Computed values

Calculations on tetragonal GdOCl (space group P4/nmm, no. 129) (ε_[001] = -3%, uniaxial) with r2SCAN yield a largest single-site spin moment (m$_{max}$) of 6.755 μ_B, a strain energy of 3.344 meV per atom and a tension-positive uniaxial stress of -1.989 GPa.

Calculations on CrGaF6 (space group P-3) with PBEsol+U yield a largest single-site spin moment (m$_{max}$) of 2.945 μ_B.